Calculations on BaZn2O3 (Immm) with a model fitted to full electron-phonon transport (PBEsol, on bands fitted to HSE06's) yield a highest direction-averaged electron power factor (PF), modelled by a fit to full matrix elements of 2.4 μW/(cm K²).
Calculations on 2H delafossite AgAlO2 with a model fitted to full electron-phonon transport (PBEsol, on bands fitted to HSE06's) yield a highest direction-averaged electron power factor (PF), modelled by a fit to full matrix elements of 7.3 μW/(cm K²).
Calculations on CuCdAlTe3 (Cm) with a model fitted to full electron-phonon transport (PBEsol, on bands fitted to HSE06's, with spin-orbit coupling) yield a highest direction-averaged electron power factor (PF), modelled by a fit to full matrix elements of 11 μW/(cm K²).
With a model fitted to full electron-phonon transport (PBEsol, on bands fitted to HSE06's), we obtain for AgInSnS4 (Imma) a highest direction-averaged electron power factor (PF), modelled by a fit to full matrix elements of 5.2 μW/(cm K²).